{"formula": "Hf–O bond scission in Hf(OH)3-OHf(OH)3, a molecular model of HfO2, via acidic hydrolysis with H3O⁺ in water", "case": "2 further explicit waters, etchant at 1 mol/L, hydrolysis", "xc": "LC-ωPBE-D3(BJ)/SMD//B3LYP-D4", "remark": "this method missed its lab check; the change with temperature is unreliable; the metal has fewer neighbors than in many solids, so may react far more easily than its film; the metal may hold too few waters; ωB97M-V's barriers on metals are below measured ones; forms with a further bridge, which can be much lower, were left out", "log10 of the Eyring rate per bond in s⁻¹ (80 °C, 1 mol/L of etchant)": 4.7, "log10 of the Eyring rate per bond in s⁻¹ (160 °C, 1 mol/L of etchant)": 6.2}
{"formula": "bare Ge(100), with buckled dimers (p(2×2))", "case": "O atom (bonded to 2 O) of intact adsorbed O3, coverage 0.78 per nm²", "xc": "HSE06 ΔSCF on r2SCAN+rVV10 geometries", "remark": "not checked against measurements; at best metastable, as a reacted form is lower; less sure, as electrons probably drifted into a level that the hole pulls down", "core-level O 1s binding-energy shift (relative to O bonded to 2 O in gaseous O3) [eV]": -9.51}
{"formula": "P6₃mc phase of InN with 1.39% of its indium atoms replaced by germanium (4.5×10²⁰ cm⁻³)", "case": "periodic array of neutral dopants, at the undoped r2SCAN lattice, no spin-orbit coupling", "xc": "LAK on r2SCAN geometries", "remark": "the same calculation in HSE06 missed its lab check", "optical effective mass along c (undoped host with as many electrons in rigid bands) [m_e]": 0.307, "optical effective mass perpendicular to c (undoped host with as many electrons in rigid bands) [m_e]": 0.334}
{"formula": "bixbyite indium sesquioxide", "sg": "Ia-3, no. 206", "case": "Tc(In) center, on the In site with 6 O neighbours at a mean 2.19 Å, net spin 2 μB at charge +2 and 3 μB at charge +1, in a metastable form at charge +1", "xc": "DD-r2SCAN", "remark": "the host also self-traps holes; such barriers missed their lab check, and real ones can be far lower", "classical capture barrier from the configuration-coordinate curves (hole capture at charge +1) [eV]": 0.17, "Marcus capture barrier (hole capture at charge +1) [eV]": 0.10}
{"formula": "bare β-Si3N4 (0001) surface", "case": "C atom (bonded to H and 2 C; one of 4 alike) of intact adsorbed ZrCp(NMe2)3, coverage 0.67 per nm²", "xc": "r2SCAN on r2SCAN+rVV10 geometries", "remark": "the surface is metastable, as it has a lower form; partly dissociated, with a bond stretched by over 18%", "Bader charge of C (ground state) [e]": 0.02, "Bader charge of C (with the core hole, counting its charge) [e]": -1.23, "adsorbate's gain of Bader electrons with the core hole (which overstates the charge transfer)": 0.23, "range of the initial-state C 1s shifts over the like atoms (highest less lowest) [eV]": 0.16}
{"formula": "Ba/Nb co-doped tetragonal HfO2 (P42/nmc) with 6.25% Ba and 12.5% Nb on the cation sites", "case": "stress-free, one quasi-random Hf26Nb4Ba2O64 cell", "xc": "r2SCAN+rVV10", "remark": "the tetragonal cell is distorted, and is tetragonal only on average", "effective coordination number of Nb": 5.2, "mean bond length of Nb [Å]": 1.960, "effective coordination number of Hf": 6.2, "mean bond length of Hf [Å]": 2.121, "effective coordination number of Ba": 7.7, "mean bond length of Ba [Å]": 2.556}
{"formula": "amorphous SiO2 with 4.1 OH per nm²", "case": "band of the Si-O stretch of O bonded to Hf and Si (mixed with the Si-O stretch of OH bonded to Si; the higher in wavenumber of 2 such; one mode per cell) at the reacting site after the step O-H* + O-Hf(C5H5)(NMe2)2* → (O)2Hf(C5H5)(NMe2)* + HNMe2 (earlier: HfCp(NMe2)3 binds at O-H and loses NMe2 as HNMe2), 1.5 nm² cell", "xc": "r2SCAN+rVV10", "remark": "one small patch, and a learned potential made the glass; the product may have lower forms", "mean length of the stretching bonds [Å]": 1.616, "Cartesian force constant between the bond's two atoms (along the bond) [eV/Å²]": 25.5, "share of the named motion in the band [%]": 54}
{"formula": "zirconium monocarbide (ZrC)", "sg": "Fm-3m, no. 225", "case": "Cd(C) center", "xc": "RPBE on r2SCAN geometries", "remark": "not checked against measurements", "solution energy (against bulk Cd and diamond) [eV]": 5.03}
{"formula": "nickel (Ni)", "sg": "Fm-3m, no. 225", "case": "substitutional Rh on the Ni site at the 1/2⟨110⟩ edge dislocation, Burgers vector 1/2⟨110⟩, line along ⟨112⟩, glide plane (111), one defect per 8.7 Å of line", "xc": "r2SCAN on RPBE geometries", "remark": "this method missed its lab check", "binding energy to the dislocation (positive if they attract) [eV]": 0.27}
{"formula": "InGaZnO4 (R3m) with [Sb_In] = 4.9×10²⁰ cm⁻³ (4% of all In sites)", "case": "crystal with Ga and Zn in separate layers, periodic array of neutral dopants, at the undoped r2SCAN lattice, no spin-orbit coupling", "xc": "TASK on r2SCAN geometries", "remark": "not checked against measurements", "band velocity relative to the undoped band's (corrected for the array's band folding, conduction band, at the level that one electron per dopant would reach)": 0.98, "spectral weight kept by the unfolded band (conduction band, at the level that one electron per dopant would reach) [%]": 88, "share of the band on Sb (conduction band, at the level that one electron per dopant would reach) [%]": 2.0, "share of the band on the replaced atom before doping (conduction band, at the level that one electron per dopant would reach) [%]": 1.1}
{"formula": "wurtzite GaN", "sg": "P63mc", "case": "O on N's site next to a vacancy of N, charge +1, spin 1/2, about Cs symmetry, nucleus: N with 4 Ga at 1.93 to 1.97 Å, 3.61 Å from the atom with the most spin, mean of 2 alike", "xc": "HSE06", "principal ¹⁴N hyperfine value (smallest in size) [MHz]": 11.9, "principal ¹⁴N hyperfine value (middle in size) [MHz]": 12.0, "principal ¹⁴N hyperfine value (largest in size) [MHz]": 15.2, "core-polarization part of the isotropic ¹⁴N hyperfine coupling [MHz]": -0.76}
{"formula": "Si at the Σ7 (321)[-111] STGB of bcc W", "case": "substituting on the most open W site, one solute atom per 0.94 nm²", "xc": "r²SCAN", "remark": "this method missed its lab check", "segregation energy from a substitutional site in bulk W (negative if bound) [eV]": -0.22}